PBE (five facets) gives the AgZn (B₂) structure at a richness in zinc of 0.32 a dominant facet fraction of 51.6 %, a mean work function of 4.41 eV, a spread of work function values of 161 meV and a mean surface stress of 1.66 N/m.